{"compound": "AlP (F-43m) with Ge on 1.56% of the P sites (3.8×10²⁰ cm⁻³)", "system": "periodic array of neutral dopants, at the undoped r2SCAN lattice, site symmetry 3m, no spin-orbit coupling", "method": "LAK on r2SCAN geometries", "remark": "not checked against measurements; another form is close in energy, and other methods may prefer it", "CBM energy of the doped crystal relative to the pristine CBM, after alignment at the host cores [eV]": 0.009, "spectral weight retained by the conduction band edge [%]": 100, "Ge contribution to the conduction band minimum [%]": 0.6, "CBM exchange splitting ΔE_ex (minority − majority) [eV]": 0.004}
{"compound": "cadmium-doped 3C-SiC (F-43m) with [Cd_Si] = 7.6×10²⁰ cm⁻³ (1.56% of that sublattice)", "system": "periodic dopants in charge state q = 0, undoped lattice parameters from r2SCAN, w/o SOC", "method": "r2SCAN", "remark": "not checked against measurements", "CBM energy of the doped crystal relative to the pristine CBM, after alignment at the host cores [eV]": 0.087, "spectral weight retained by the conduction band edge [%]": 95, "Cd contribution to the conduction band minimum [%]": 1.8, "CBM exchange splitting ΔE_ex (minority − majority) [eV]": 0.011}
{"compound": "bulk Si (Fd-3m) containing Mg_Si defects at a site fraction of 1.56% (7.7×10²⁰ cm⁻³)", "system": "periodic dopants in charge state q = 0, undoped lattice parameters from r2SCAN, w/o SOC", "method": "TASK on r2SCAN geometries", "remark": "not checked against measurements; its carriers are neither clearly free nor bound", "CBM energy of the doped crystal relative to the pristine CBM, after alignment at the host cores [eV]": 0.074, "spectral weight retained by the conduction band edge [%]": 96, "Mg contribution to the conduction band minimum [%]": 0.4, "CBM exchange splitting ΔE_ex (minority − majority) [eV]": 0.026}
{"compound": "4H-SiC (P63mc) with Be on 6.25% of the C sites (3.0×10²¹ cm⁻³)", "system": "periodic array of neutral dopants, site beside 4 Si (quasi-cubic), at the undoped r2SCAN lattice, site symmetry 3m, no spin-orbit coupling", "method": "r2SCAN", "remark": "not checked against measurements; another form is close in energy, and other methods may prefer it", "CBM energy of the doped crystal relative to the pristine CBM, after alignment at the host cores [eV]": 0.210, "spectral weight retained by the conduction band edge [%]": 93, "Be contribution to the conduction band minimum [%]": 2.3, "CBM exchange splitting ΔE_ex (minority − majority) [eV]": 0.016}
{"compound": "bulk Si (Fd-3m) containing Cd_Si defects at a site fraction of 1.56% (7.7×10²⁰ cm⁻³)", "system": "periodic dopants in charge state q = 0, undoped lattice parameters from r2SCAN, w/o SOC", "method": "r2SCAN", "remark": "not checked against measurements; its carriers are neither clearly free nor bound", "CBM energy of the doped crystal relative to the pristine CBM, after alignment at the host cores [eV]": 0.076, "spectral weight retained by the conduction band edge [%]": 97, "Cd contribution to the conduction band minimum [%]": 1.4, "CBM exchange splitting ΔE_ex (minority − majority) [eV]": 0.014}